Simulation summary

We ran r2SCAN meta-GGA on magnesium-site zinc in tetragonal MgF₂ and found that its off-center distance of the Zn dopant, charge state -2 is 0.92 Å.